Simulation summary

## BiNiO2F [Cm]
r2SCAN+rVV10, an upper bound results
energy barrier for polarization reversal: 122.6 meV per atom